According to PET-OMAD-S (machine-learned potential), LiMg2Pt in Fm-3m (-0.5% biaxial strain in the (001) plane) has a strain energy E_s of 0.202 meV atom⁻¹ and an average in-plane normal stress (+ tensile, − compressive) of -0.398 GPa.

At the rigid-ion Morse (force field) level, t-ZrO2 (+2% equibiaxial strain in (001), other strain components zero) (remark: doubtful) shows a strain energy E_s of 20.53 meV atom⁻¹ and an average in-plane normal stress (+ tensile, − compressive) of 14.24 GPa.

At the GGA-PBE level, berlinite-type GaPO4 ((0001) in-plane biaxial strain of +1.2%) shows a strain energy E_s of 0.475 meV atom⁻¹ and an average in-plane normal stress (+ tensile, − compressive) of 0.790 GPa.

According to LDA+SOC, 1T-SnSe2 in P-3m1 ((0001) in-plane biaxial strain of -2%) has a strain energy E_s of 7.477 meV atom⁻¹ and an average in-plane normal stress (+ tensile, − compressive) of -2.513 GPa.

According to PET-OMAD-S (machine-learned potential), a nanosheet of hafnium zirconium sulfide (HfZrS4) (+3% in-plane uniaxial strain perpendicular to the shortest lattice vector, other dimensions fixed) has a strain energy E_s of 7.415 meV atom⁻¹ and an in-plane uniaxial stress (+ tensile, − compressive) of 2.060 N/m.

At the GGA-PBE level, yttrium aluminum oxide (YAl3O6) in C2/m (+1.5% equibiaxial strain in (001), other strain components zero) shows a strain energy E_s of 5.869 meV atom⁻¹ and an average in-plane normal stress (+ tensile, − compressive) of 5.596 GPa.

According to r²SCAN, PbSnSeTe in P4/mmm (uniaxial strain ε = +3% along [001]) has a strain energy E_s of 9.503 meV atom⁻¹ and an applied uniaxial stress (σ > 0 for tension) of 3.081 GPa.

According to MACE-MPA-0 (machine-learned potential), hafnium tantalum tungsten nitride (Hf3Ta2WN6) in P-6 (uniaxial strain ε = +1.2% along [1-100]) has a strain energy E_s of 0.887 meV atom⁻¹ and an applied uniaxial stress (σ > 0 for tension) of 2.031 GPa.

At the PBE+D3(BJ) level, chalcopyrite ZnGeAs2 in I-42d (uniaxial strain ε = +1% along [001]) shows a strain energy E_s of 0.458 meV atom⁻¹ and an applied uniaxial stress (σ > 0 for tension) of 0.704 GPa.

According to GGA-PBEsol, Ba2TiSnO6 in P4/mmm (-1.2% biaxial strain in the (001) plane) has a strain energy E_s of 4.378 meV atom⁻¹ and an average in-plane normal stress (+ tensile, − compressive) of -4.226 GPa.

According to rigid-ion Morse (force field), aluminum zirconium oxide (Al2ZrO5) in Cmcm (shear strain of +1.12% between the [100] and [001] directions) has a strain energy E_s of 0.422 meV atom⁻¹ and a shear component of the stress tensor of 1.076 GPa.

At the PET-OMat-S (machine-learned potential) level, Ge3SiO8 in P2 ((001) in-plane biaxial strain of -0.5%) shows a strain energy E_s of 0.627 meV atom⁻¹ and an average in-plane normal stress (+ tensile, − compressive) of -2.232 GPa.

At the PET-OMat-S (machine-learned potential) level, FePtPdNi intermetallic in Pmmm ((100) in-plane biaxial strain of +1.2%) shows a strain energy E_s of 2.617 meV atom⁻¹ and an average in-plane normal stress (+ tensile, − compressive) of 2.498 GPa.

At the PET-OMat-S (machine-learned potential) level, beta-pyrochlore W2CsO6 ((001) in-plane biaxial strain of +1%) shows a strain energy E_s of 2.288 meV atom⁻¹ and an average in-plane normal stress (+ tensile, − compressive) of 2.229 GPa.

According to SevenNet-l3i5 (machine-learned potential), monoclinic NbAlO4 in C2/m ((001) in-plane biaxial strain of -1.5%) has a strain energy E_s of 5.780 meV atom⁻¹ and an average in-plane normal stress (+ tensile, − compressive) of -5.194 GPa.

According to PET-OMat-S (machine-learned potential), Fe2Co3Pt in Cmmm (+0.8% biaxial strain in the (100) plane) has a strain energy E_s of 1.716 meV atom⁻¹ and an average in-plane normal stress (+ tensile, − compressive) of 2.778 GPa.